{"compound": "rhombohedral Gd6IrO12", "space_group": "R-3", "method": "r²SCAN", "free path beyond which half of the heat is carried at 300 K by the Boltzmann equation in r2SCAN [nm]": 50.1, "share of the heat-carrying phonons' scattering that is by four-phonon collisions at 300 K by the Boltzmann equation in r2SCAN [%]": 7.9}
{"compound": "LiZnF3", "space_group": "R3c", "method": "HSE06", "calculated least direct gap [eV]": 7.03}
{"compound": "orthorhombic Rb2S5", "space_group": "P2_12_12_1", "method": "DD-RSH-CAM with spin-orbit coupling", "calculated excess of the least direct gap over the band gap by DD-RSH-CAM [eV]": 0.07}
{"compound": "La3FeO6", "space_group": "Cmc21", "method": "HSE06", "calculated least direct gap [eV]": 4.73, "calculated band gap with spin-orbit coupling [eV]": 4.29}
{"compound": "Cu2MgSiTe4", "space_group": "I-4", "method": "HSE06", "calculated least direct gap [eV]": 1.66, "density [g/cm³]": 5.09}
{"compound": "TiNbGa", "space_group": "P63/mmc", "method": "r²SCAN", "volume [Å³ per atom]": 16.2}
{"compound": "cubic Cd2Zn", "space_group": "Fm-3m", "method": "Boltzmann equation in r2SCAN", "mean width of the phonons, as a share of their frequency, at 300 K by the Boltzmann equation in r2SCAN [%]": 10.35}
{"compound": "Cs5Te3", "space_group": "I4/m", "method": "G0W0@r2SCAN (with r2SCAN's spin-orbit coupling added)", "calculated least direct gap by G0W0 with spin-orbit coupling [eV]": 2.23, "calculated excess of the least direct gap over the band gap by G0W0 with spin-orbit coupling [eV]": 0.05}